Simulation summary

When a surface Si atom (bonded to O and 2 C, and to O of the adsorbate; 1.2 Å below the adsorbate-free surface's top heavy atom) beside reacted O2 (turned into CH3O2 (with CH3 from the slab, on Si)) on SiO2(101) (α-cristobalite, OSiMe3: 2.4 nm⁻², OH: 2.4 nm⁻²) (adsorbed at an areal density of 0.61/nm²) is calculated with PBEsol ΔSCF on r2SCAN+rVV10 geometries (remark: its lab check passed, but had no case like this; one of several forms of this termination; other products may be lower), the Si 2p3/2 binding energy (referenced to the vacuum level of the adsorbate-free surface, calibrated to one measured line) is 106.52 eV and the EB(Si 2p3/2) − EB(substrate Si 2p3/2) is -1.06 eV.
We ran PBEsol ΔSCF on r2SCAN+rVV10 geometries on a surface Si atom (bonded to 3 Si, and to Br of the adsorbate; 0.3 Å below the adsorbate-free surface's top heavy atom) beside reacted HBr (split into Br (on Si) and H (on Si)) on clean Si(100)-p(2×2) with buckled dimers (adsorbed at an areal density of 0.85/nm²) (remark: its lab check passed, but had no case like this; other products may be lower) and found that its Si 2p3/2 binding energy (referenced to the vacuum level of the adsorbate-free surface, calibrated to one measured line) is 105.01 eV and its EB(Si 2p3/2) − EB(substrate Si 2p3/2) is 0.67 eV.